Calculations on wurtzite AlN doped with 20.8% Sc on the cation sites (fully relaxed, one Al38Sc10N48 SQS, uniform switching through the layered hexagonal (P6_3/mmc) structure) with HSE06 on r²SCAN+rVV10 geometries (remark: not checked against measurements) yield a switching barrier of 136.9 meV per formula unit. Calculations on the reaction Al(CH3CH(CH3)O)(N(CH3)2)* → Al(N(CH3)2)* + CH3CH(CH3)O* on Al-terminated γ-TiAl(110) with rev-vdW-DF2 yield a Al-O distance in the transition state (breaking bond) of 2.90 Å, a magnitude of the transition state's imaginary frequency (rigid slab) of 55 cm-1, a net Bader charge on the adsorbate in the transition state of -1.42 e and a zero-point correction to the forward barrier of -0.05 eV. Calculations on the gas-phase dissociation BMe2(SiCl3)⁺ → BMe2⁺ + SiCl3 with ωB97M-V//ωB97X-D3(BJ) (remark: not checked against measurements) yield a dissociation energy at 0 K of 0.62 eV. With LC-ωPBE-D3(BJ)/SMD//B3LYP-D4, we obtain for the aqueous cleavage of the Si-Si bond of SiH(OH)-Si on an edge of a ten-atom cage cut from silicon and capped with H, as on a (100) face (a cluster model of silicon) by F⁻ (3 further explicit waters, etchant at 1 mol/L, associative path) (remark: this method missed its lab check) a Gibbs energy barrier at 25 °C (largest rise from the reactants or any minimum reached first) of 68.9 kJ/mol and a log10 of the Eyring rate per bond in s⁻¹ (25 °C, 1 mol/L of etchant) of 0.7. Calculations on the aqueous cleavage of the In-P bond of In(OH)2(H2O)-PH2 (a cluster model of InP) by water (1 further explicit water, in pure water, hydrolysis) with PBE0-D3(BJ)/SMD//B3LYP-D4 (remark: this method missed its lab check; in ωB97M-V/SMD it lies below a neighboring minimum, so is no barrier from that side; includes the metal's uptake of water; the metal may hold too few waters) yield a Gibbs energy of the second transition state relative to the separated reactants (In-P breaks, 25 °C) of 54.4 kJ/mol. Calculations on the etch reaction ScF3(s) + 3 Hacac(g) → Sc(acac)3(g) + 3 HF(g) of bulk ScF3 (Pm-3m) with ωB97M-V//r²SCAN+rVV10 (remark: only r2SCAN+rVV10 has a lab check's verdict) yield an overall reaction energy per atom removed of 2.28 eV. With rev-vdW-DF2 on r²SCAN+rVV10 geometries, we obtain for an individual S atom on a suspended single-layer h-BN membrane with an isolated nitrogen monovacancy (the relaxed defect's two sides differ, and one is called the upper) (remark: r2SCAN+rVV10 missed the one such barrier measured; only between two bound sites, not for getting free; leaving the opening costs more; partly strain, at r2SCAN+rVV10's lattice constant) a barrier to pass through the sheet from where it lands (from above) of 1.98 eV and a barrier to pass through the sheet from where it lands (from below) of 1.98 eV. Calculations on the gas-phase dissociative electron attachment e⁻ + ZnH(SMe) → ZnH + SMe⁻ with ωB97M-V//ωB97X-D3(BJ) (remark: not checked against measurements) yield a thermochemical threshold energy at 0 K of 1.56 eV. With ωB97M-V//ωB97X-D3(BJ), we obtain for the gas-phase reaction CH3CH2SH + Si(CH3)(OSiH3)3 → CH4 + Si(OSiH3)3(SCH2CH3) (second reactant: a molecular model of a methyl; surface modeled: a low-k organosilicate) (remark: not checked against measurements) an activation enthalpy at 298 K (from separated reactants, singlet path) of 226.7 kJ/mol. Calculations on K on Zr's site in ZrO2 (Pca21) (with the pure elements as reservoirs) with rev-vdW-DF2 with HSE06 band edges (remark: not checked against measurements) yield a formation energy with Fermi level in mid gap of 7.59 eV and a most stable charge with Fermi level in mid gap of -3 e. With LAK on r²SCAN geometries, we obtain for a Zn atom (bonded to 5 O; 3.74 Å from the defect) at interstitial H (charge -1; as a hydroxyl; nearest metals Zn at 2.6 Å, In at 2.6 Å, In at 2.7 Å, Ga at 3.0 Å and In at 3.4 Å) in amorphous InGaZnO4 (cooled at 270 K/ps) (remark: such values missed their lab check; a learned potential made the glass; metals trap two of the electrons, and in HSE06 such forms are almost never as stable as charge +1) a quadrupole coupling C_Q of ⁶⁷Zn of 20.2 MHz. Calculations on an O atom (bonded to 3 Ga; 3.21 Å from the defect) at an O vacancy (charge 0; the missing O was bonded to 3 Ga; nearest metals Ga at 1.6 Å, Ga at 1.6 Å, Ga at 2.3 Å, Ga at 3.3 Å and Ga at 3.7 Å) in amorphous Ga-Zn oxide (Ga:Zn = 5:1) with r2SCAN (remark: not checked against measurements; a learned potential made the glass; with the core hole its sign may differ) yield an initial-state O 1s binding-energy shift (relative to its element's mean in the defect-free film) of 0.87 eV and an initial-state O 1s binding-energy shift (relative to the same atom without the defect) of -0.15 eV.